Calculations on Nb₅WC₃N₃ [P3m1] with PET-OMAD-S (machine-learned potential) yield a shear modulus (Hill average) of 168.8 GPa, a Young's modulus (Hill average) of 427.8 GPa, an elastic constant C11 of 536.7 GPa, an elastic constant C12 of 205.2 GPa, an elastic constant C13 of 174.6 GPa and an elastic constant C33 of 573.5 GPa.
Calculations on Pd6Te3Se [R3] with PET-OMat-S (machine-learned potential) yield a shear modulus (Hill average) of 26.24 GPa, a Young's modulus (Hill average) of 71.14 GPa, a highest zone-centre vibration of the computed cell of 192.9 cm⁻¹, an energy of mixing from Pd3Te2 and Pd3Se2 in the R32 structure of 0.756 meV/atom, a Poisson's ratio (Hill average) of 0.356 and a longitudinal speed of sound in a polycrystal of 3.695 km/s.
With PET-OMAD-S (machine-learned potential), we obtain for W₄SiGe₇ [Imm2] a shear modulus (Hill average) of 142.1 GPa, a Young's modulus (Hill average) of 341.2 GPa, a highest zone-centre vibration of the computed cell of 341.4 cm⁻¹, an energy of mixing from WSi2 and WGe2 in the I4/mmm structure of 7.986 meV/atom, a Poisson's ratio (Hill average) of 0.201 and a longitudinal speed of sound in a polycrystal of 5.633 km/s.
Calculations on WCu₄Al₃ [P4/mmm] with PET-OMat-S (machine-learned potential) yield a shear modulus (Hill average) of 46.59 GPa, a Young's modulus (Hill average) of 125.7 GPa, an elastic constant C11 of 216.1 GPa, an elastic constant C12 of 100.8 GPa, an elastic constant C13 of 129.9 GPa and an elastic constant C33 of 134.1 GPa.
Calculations on Mg₂Hg₂Se₃S [Pm] with GGA-PBEsol yield a shear modulus (Hill average) of 14.86 GPa, a Young's modulus (Hill average) of 40.62 GPa, a highest zone-centre vibration of the computed cell of 331.8 cm⁻¹, an energy of mixing from MgHgSe2 and MgHgS2 in the Pmn21 structure of 14.78 meV/atom, a Poisson's ratio (Hill average) of 0.366 and a longitudinal speed of sound in a polycrystal of 3.543 km/s.
Calculations on TaRuAs [F4̄3m] with PET-OMAD-S (machine-learned potential) yield a shear modulus (Hill average) of 51.69 GPa, a Young's modulus (Hill average) of 140.5 GPa, an elastic constant C11 of 217.1 GPa, an elastic constant C12 of 141.1 GPa, an elastic constant C44 of 63.51 GPa and a Poisson's ratio (Hill average) of 0.359.
With SevenNet-0+D3(BJ) (machine-learned potential), we obtain for Sc₂AsPSe₈ [C2] a shear modulus (Hill average) of 10.56 GPa, a Young's modulus (Hill average) of 28.29 GPa, a Poisson's ratio (Hill average) of 0.340, a longitudinal speed of sound in a polycrystal of 3.020 km/s, a transverse speed of sound in a polycrystal of 1.487 km/s and an elastic Debye temperature of 172.4 K.
Calculations on Ag₂Hg₂Sc₂TeS₅ [P1] with PET-OMAD-S (machine-learned potential) yield a shear modulus (Hill average) of 9.33 GPa, a Young's modulus (Hill average) of 26.48 GPa, a Poisson's ratio (Hill average) of 0.420, a longitudinal speed of sound in a polycrystal of 3.506 km/s, a transverse speed of sound in a polycrystal of 1.305 km/s and an elastic Debye temperature of 150.5 K.